Crystal  Symmetry  System  measured  Theory  Remark  Formation energy [eV per atom]
CsBaI3  Pm-3m  -  -  AM05  -  -1.96
molybdenum tetraboride (MoB4)  Immm  -  -  GGA-PBEsol  -  -0.21
La2Ni2Ga3Al  Amm2  -  -  GGA-PBE  -  -0.58
HfWSi4  F222  -  -  MACE-MPA-0 (machine-learned potential)  -  -0.33
Ba2ZrSnO6  P4/mmm  -  -  optB88-vdW  doubtful: it includes the strain energy of another functional's geometry  -3.12
VBrCl  Cm  -  -  optB88-vdW  doubtful: it includes the strain energy of another functional's geometry  -1.54
HfTiN2  P-6m2  -  -  GGA-PBE  doubtful: it includes the strain energy of another functional's geometry  -1.76
CdZnS2  R3m  -  -  PET-MAD-S 1.6 (machine-learned potential)  -  -0.89
GaScAl2O6  Pmma  Pmma atomic arrangement with 67% mixed pairs  -  r2SCAN meta-GGA  -  -3.04
WSiC2  P6_3mc  -  -  GGA-PBE  -  0.28
LiBSe2  P3m1  -  -  SevenNet-l3i5 (machine-learned potential)  -  -0.35
Ag6MnO4  P6_3mc  -  -  GGA-PBEsol  -  -0.28
Cd3BiPAs2  P-6m2  -  -  r2SCAN meta-GGA  -  0.05
SrNb3O6  R3m  -  -  MACE-MPA-0 (machine-learned potential)  -  -2.26
K2TaNbO6  P4mm  -  -  revTPSS  -  -2.57
lead metasilicate (PbSiO3)  Pm-3m  -  PbSiO3 (phase not stated): formation enthalpy = -1150.5 kJ/mol (298 K)  SevenNet-l3i5 (machine-learned potential)  -  -1.75
Sn2GeSi  Cm  -  -  PET-OMat-S (machine-learned potential)  -  0.08
SnSiO4  I-4m2  -  -  DFT-LDA  -  -2.40
HfTiIr4  F-43m  -  -  GGA-PBE  doubtful: it includes the strain energy of another functional's geometry  -0.52
La4N2Te3  Pnnm  -  -  MACE-MPA-0+D3(BJ) (machine-learned potential)  -  -1.62
In3Sn2  C2/m  -  -  MACE-MPA-0 (machine-learned potential)  doubtful: it relaxed to a cell whose proportions differ from the given one's by over 8%  0.01
Ca3FeNiO6  R-3c  -  -  PBE+U  -  -2.42
PbGe3  P-6m2  -  -  GGA-PBE  -  0.18
Sc3InAl2N6  P4mm  -  -  AM05  doubtful: it includes the strain energy of another functional's geometry  -1.46